{"compound": "tetragonal PbSn4Se5(110)", "space_group": "I4/mmm, #139", "system": "film 12.0 angstroms in thickness", "method": "PET-OMat-S (machine-learned potential)", "surface energy [J/m2]": 0.07}
{"compound": "delafossite PdCoO2(11-20)", "system": "film 5.6 angstroms in thickness", "method": "GGA-PBE", "remark": "doubtful: it includes the strain energy of another functional's geometry", "surface energy [J/m2]": 1.52}
{"compound": "orthorhombic MgZn2SeTe2(100)", "space_group": "Imm2, #44", "system": "film 4.3 angstroms in thickness", "method": "GGA-PBEsol", "surface energy [J/m2]": 0.29}
{"compound": "trigonal Te(0001)", "space_group": "P3_121, #152", "system": "film 6.0 angstroms in thickness", "method": "CHGNet 0.3.0 (machine-learned potential)", "surface energy [J/m2]": 0.19}